Simulation summary

Crystal & Space group & System & Functional & Result \\
\hline
monoclinic BiSbTe$_3$ & P2/m, monoclinic & Nb at the Sb position (NbSb), ordered alloy & r²SCAN+rVV10 & Bader charge on Nb for defect charge state q = +2 1.43 e; Bader charge on Nb for defect charge state q = +1 1.34 e; Bader charge on Nb for defect charge state q = 0 1.22 e; Bader charge on Nb for defect charge state q = -1 1.08 e \\
zincblende aluminum phosphide & - & Nb at the Al position (NbAl) & r²SCAN & Bader charge on Nb for defect charge state q = +2 1.62 e; Bader charge on Nb for defect charge state q = +1 1.50 e; Bader charge on Nb for defect charge state q = 0 1.33 e \\